According to DFT-HSE06, Hf2Ge2SeS (P4mm) has a ΔH_mix relative to HfGeSe (P4/nmm) and HfGeS (P4/nmm) of 12.92 meV per atom.